Calculated properties

formula; symmetry; case; theory; calculated occupied-unoccupied gap [eV]
Ga₇NP₃As₃; Cm, No. 8; Si at the P position (site 2 of 3), on 1 of 9 sublattice sites; GGA-PBEsol; 0.000
orthorhombic silicon disulfide; -; vanadium at the Si position, on 1 of 12 sublattice sites; LDA; 0.577
In2Ga4AlSb7; Imm2; Sn substituting for Sb (next to 1 Ga and 3 In), 1 in 14; optPBE-vdW; 0.000
bismuth oxytelluride; I4/mmm, No. 139; As at the Te position, on 1 of 5 sublattice sites; r2SCAN+rVV10; 0.000
Hg5SeTe4; Cm; Ag substituting for Hg (site 5 of 5), 1 in 15; HSE; 0.000
Ga₆AlN₃P₄; R3m, No. 160; neutral Al on the Ga site (site 2 of 6), 42-atom host supercell; LDA; 0.000
In7P6Sb; Cm; -; HSE; 0.080
Mg₂Cd₄S₃Se₃; P2/m, No. 10; -; LDA; 0.047